One impact of a neutral 25 eV Kr atom on adsorbate-free TiN(100) (incident along the normal, aimed at a point 0.1 Å from the highest Ti atom, on a line that passes 0.10 Å from Ti 0.2 Å below the top and 0.10 Å from N 2.2 Å below the top, slab at 0 K, at the moment of the greatest force on the projectile) was studied in RPBE on r²SCAN geometries (remark: not checked against measurements; one trajectory, not a mean), where its PE vs. resting slab + distant projectile equals 12.53 eV. One impact of a neutral 5 eV Cl atom on Si(100)-(2×1), with one Br on each dimer atom (incident along the normal, on a line that passes 0.93 Å from Br 2.1 Å above the top and 0.70 Å from Si at the top, slab at 0 K, at the moment of the greatest force on the projectile) was studied in r²SCAN+rVV10 on r²SCAN geometries (remark: not checked against measurements; one trajectory, not a mean), where its PE vs. resting slab + distant projectile equals 2.56 eV. One impact of a neutral 25 eV Ar atom on β-Si3N4(0001) with 6.0 NH2 and 6.0 NH per nm², after 4.0 exchanges per nm² of NH2 for Cl (incident along the normal, on a line that passes 1.45 Å from Cl 0.3 Å above the top and 1.65 Å from H 0.8 Å below the top, slab at 0 K, at the moment of the greatest force on the projectile) was studied in RPBE on r²SCAN geometries (remark: not checked against measurements; one trajectory, not a mean), where its PE vs. resting slab + distant projectile equals 9.93 eV.